Calculated properties

(11-20)-oriented Ti4NiGaN2 surface [P-6m2], slab thickness = 7.4 Å | HSE06 | WF 3.15 eV
ReFeP [Pnma] | HSE06 | electronic DOS in a window of about ±0.4 eV centered on the Fermi energy 0.145 states/eV per atom
Hf2TaIr5 [Pbam] | SevenNet-0 (machine-learned potential) | incompressibility 261 GPa
YMn2Si2 [I4/mmm] | PBEsol+SOC | magnetic moment 0.68 Bohr magnetons per atom
(110)-oriented NbMnIrAl surface [F-43m], slab thickness = 4.3 Å | PBEsol+DMFT | largest persistent d-electron local moment in the paramagnet 2.564 μ_B | instantaneous d-shell moment (maximum over sites) 3.019 μ_B
(001)-oriented ScFe4P2 surface [P4_2/mnm], slab thickness = 3.5 Å | HSE06 (remark: doubtful: it includes the strain energy of another functional's geometry) | γ_surf 1.41 J/m2
Zr3Ge2SiN8 [Imm2], neutral N vacancy (next to 1 Ge and 3 Zr), 28-atom cell | r2SCAN | mean outward displacement of first-shell atoms from the defect site 0.024 angstrom | greatest distance moved by any host atom 0.622 angstrom
(001)-oriented CoNi surface [Pnma], slab thickness = 9.9 Å | r²SCAN+rVV10 | maximum local spin moment 2.159 μ_B
(001)-oriented Cr2Fe surface [Fmmm], slab thickness = 11.9 Å | r2SCAN (remark: doubtful: the cells may be in different spin or electronic states, so their differences needn't come from the stated change) | WF 5.18 eV
(11-20)-oriented ScAl2 surface [P6/mmm], slab thickness = 6.7 Å | LDA | electronic DOS in a window of about ±0.2 eV centered on the Fermi energy 0.711 states/eV per atom
GaSiTe4 [I-4], Zn substituting for Ga, 1 in 8 | HSE06 (remark: doubtful: the cells may differ in a second way, such as a distortion that only some of them made, so their differences needn't come from the stated change) | substitution energy 0.47 eV
Sc2ZrGa2 [P4/mbm], point defect Sn(Ga), substituted fraction x = 1/12 | HSE06 | electronic DOS in a window of about ±0.4 eV centered on the Fermi energy 0.861 states/eV per atom
Rb5H3Cl2 [C2/m], neutral point defect Vac(Cl), 30-site supercell, all Δμ = 0 relative to the elemental phases | HSE06 (remark: doubtful: it includes the strain energy of another functional's geometry) | formation energy E_f 4.61 eV
Zn4SSe2Te [R3m], (11-20) surface, 6.0 Å film | rev-vdW-DF2 (remark: doubtful: it includes the strain energy of another functional's geometry) | γ_surf 0.44 J/m2
In2Ga4P5As [R3], point defect S(P) (next to 4 Ga), substituted fraction x = 1/10 | MACE-MPA-0 (machine-learned potential) | substitution energy -0.08 eV
Sc5Bi4Se [I4/mmm], (001) surface, 14.6 Å film | r2SCAN | WF 3.91 eV